First-principles data

rhenium phosphide (Re2P) [No. 62], (001) surface, sites: 1; RPA, on RPBE's structures; N adsorption energy (RPA): -1.27 eV